First-principles data

Within HSE06@PBE, a two-dimensional crystal of MoSe4W is found to have an electron affinity of 3.23 eV.
A two-dimensional crystal of As2BrClO2 was studied in PBEsol+D3, where its electron affinity equals 4.09 eV.
A sheet of InGaSSe was studied in PBE+D3(BJ), where its electron affinity equals 4.52 eV.
A two-dimensional crystal of SSeW (+2.25% uniaxial strain along a shortest lattice vector, other dimensions held) was studied in PBE (remark: doubtful), where its electron affinity equals 3.76 eV.